Calculated properties

## Ba2AgO2Cl in R-3m
r2SCAN+rVV10 results
energy above hull: 21 meV/atom
cohesive energy: 4.72 eV/atom
density: 4.87 g/cm³

## Cu2RuO5 in P4mm
r2SCAN+rVV10 results
energy above hull: 179 meV/atom
cohesive energy: 4.37 eV/atom
density: 3.64 g/cm³